Crystal	Symmetry	Theory	Lowest ω_opt(Γ) (< 0 if imaginary) [cm^-1]
AuRu4Ta	F-43m	r²SCAN	-52.64